monoclinic HfO2 (space group P21/c), Bi on Hf's site, net spin 1 μB at charge 0 and 0 μB at charge -1
functional: HSE06
remark: one charge is never the lowest (negative U); the host also self-traps holes; such barriers missed their lab check, and real ones can be far lower
classical barrier for hole capture at charge state -1 (configuration-coordinate diagram): 0.40 eV
nonradiative hole capture barrier in the Marcus approximation, charge state -1 before capture: 0.29 eV

silicon, platinum at a substitutional site complexed with a hydrogen interstitial defect, total magnetic moment 1 μB for q = 0 and 0 μB for q = -1
functional: DD-r²SCAN
remark: the spin is unsure; from an extrapolated curve; such barriers missed their lab check, and real ones can be far lower
classical barrier for hole capture at charge state -1 (configuration-coordinate diagram): 0.89 eV

β-Si3N4 (space group P63/m), B on Si's site next to interstitial H, net spin 1 μB at charge -1 and 0 μB at charge -2, in a metastable form at charge -1
functional: r²SCAN
remark: it has rearranged away from the named sites; one charge is never the lowest (negative U); the pair isn't bound at some charges; the carrier changes its orbital on the way; such barriers missed their lab check, and real ones can be far lower
ΔE_b for electron capture, q = -1 (classical, from potential energy curves along the configuration coordinate): 1.63 eV
Marcus barrier for electron capture in charge state -1: 2.25 eV
nonradiative hole capture barrier in the Marcus approximation, charge state -2 before capture: 0.22 eV

4H-silicon carbide (space group P63mc, hexagonal), hydrogen interstitial defect, total magnetic moment 0 μB for q = +1 and 1 μB for q = 0
functional: HISS
remark: one charge is never the lowest (negative U); one vibration describes it poorly; from an extrapolated curve; such barriers missed their lab check, and real ones can be far lower
ΔE_b for electron capture, q = +1 (classical, from potential energy curves along the configuration coordinate): 0.20 eV
Marcus barrier for electron capture in charge state +1: 0.20 eV
nonradiative hole capture barrier in the Marcus approximation, charge state 0 before capture: 0.02 eV